crystal	system	functional	remark	result
amorphous Si3N4 with 4.3 NH2 and 4.3 NH per nm²	reaction [C2H3O2]* + Ru(dmbd)(CO)3 → [C2H3O2]Ru(dmbd)(CO)2* + CO (Ru(dmbd)(CO)3 = tricarbonyl(2,3-dimethylbutadiene)ruthenium) at a full inhibitor layer of acetic acid (bound by AcOH + NH2* → C2H3O2* + NH3; 4.3 per nm²), less one molecule per cell,, 1.16 nm² cell, gas at 10 Pa	transition-state theory on HSE06-D3(BJ)//r2SCAN+rVV10	not checked against measurements; an unconfirmed saddle; its edge-sharing tetrahedra may be unusually reactive; one patch of a glass that a learned potential made; the slab has a lower form; with estimated vibrations	log10(r_net / s⁻¹) per site at 150 °C, competing reactions neglected -17.4; log10(r_net / s⁻¹) per site at 250 °C, competing reactions neglected -14.7; log10(r_net / s⁻¹) per site at 350 °C, competing reactions neglected -12.8
bare Ru(0001)	reaction Ru(cymene)(chd) → C16H21Ru* + H* (by C-H scission; Ru(cymene)(chd) = (1,3-cyclohexadiene)(p-cymene)ruthenium), 1.01 nm² cell, gas at 10 Pa	transition-state theory on rev-vdW-DF2//r2SCAN+rVV10	this method missed its lab check on sticking probabilities; a higher saddle may lie on the way; assumes that the H is carried off; crowded by its periodic images; the adsorbed molecule has a nearly broken bond; with estimated vibrations	log10(r_net / s⁻¹) per site at 150 °C, competing reactions neglected 3.5; log10(r_net / s⁻¹) per site at 250 °C, competing reactions neglected 4.1; log10(r_net / s⁻¹) per site at 350 °C, competing reactions neglected 4.1; log10(r_net / s⁻¹) per site at 450 °C, competing reactions neglected 4.0
a-SiO2 (4.1 OH/nm²)	reaction O-H* + RuCpEt(CO)2 → O-Ru(C5H5)(CO)2* + C2H6 (RuCpEt(CO)2 = dicarbonyl(cyclopentadienyl)(ethyl)ruthenium) at a full inhibitor layer of (dimethylamino)trimethylsilane (bound by SiMe3(NMe2) + H* → SiC3H9* + C2H7N; 2.8 per nm²), less one molecule per cell,, 10 Pa gas pressure, 1.45 nm² cell	transition-state theory on HSE06-D3(BJ)//r2SCAN+rVV10	not checked against measurements; a spectator ligand has slipped on or left its metal; one patch of a glass that a learned potential made; the slab has a lower form; with estimated vibrations	log10(r_net / s⁻¹) per site at 150 °C, competing reactions neglected -25.7; log10(r_net / s⁻¹) per site at 250 °C, competing reactions neglected -21.0; log10(r_net / s⁻¹) per site at 350 °C, competing reactions neglected -17.8
clean W(110)	reaction Hf(NMe2)4 → Hf(NMe2)3* + NMe2* (Hf(NMe2)4 = tetrakis(dimethylamido)hafnium) at a full inhibitor layer of butanal (bound by butanal → C4H7O* + ½ H2; 4.0 per nm²), 10 Pa gas pressure, 1.48 nm² cell	transition-state theory on rev-vdW-DF2//r2SCAN+rVV10	not checked against measurements; a higher saddle may lie on the way; the inhibitors move aside, over an unknown barrier; with estimated vibrations	log10(r_net / s⁻¹) per site at 150 °C, competing reactions neglected -41.2; log10(r_net / s⁻¹) per site at 250 °C, competing reactions neglected -34.7; log10(r_net / s⁻¹) per site at 350 °C, competing reactions neglected -30.2
amorphous HfO2 with 6.7 OH per nm²	reaction [C5H7O2]* + HfI4 → I* + [C5H7O2]HfI3* at a full inhibitor layer of acetylacetone (enol) (bound by Hacac + OH* → C5H7O2* + H2O; 3.3 per nm²), less one molecule per cell,, 1.19 nm² cell, gas at 10 Pa	transition-state theory on rev-vdW-DF2//r2SCAN+rVV10	not checked against measurements; from a constrained structure, not a true saddle; one patch of a glass that a learned potential made; the constraint may raise the top; the product can fall back, so it assumes a further step that takes 1 s; with estimated vibrations	log10(r_net / s⁻¹) per site at 150 °C, competing reactions neglected -18.3; log10(r_net / s⁻¹) per site at 250 °C, competing reactions neglected -17.6; log10(r_net / s⁻¹) per site at 350 °C, competing reactions neglected -17.2
a-Al2O3 (7.2 OH/nm²)	reaction [C5H9O2]* + Mo(CO)6 → [C5H9O2]Mo(CO)5* + CO at a full inhibitor layer of pivalic acid (bound by tBuCOOH + OH* → C5H9O2* + H2O; 3.6 per nm²), less one molecule per cell,, 10 Pa gas pressure, 1.11 nm² cell	transition-state theory on optB88-vdW//r2SCAN+rVV10	not checked against measurements; one patch of a glass that a learned potential made; the slab has a lower form; with estimated vibrations	log10(r_net / s⁻¹) per site at 150 °C, competing reactions neglected -13.6; log10(r_net / s⁻¹) per site at 250 °C, competing reactions neglected -11.1; log10(r_net / s⁻¹) per site at 350 °C, competing reactions neglected -9.3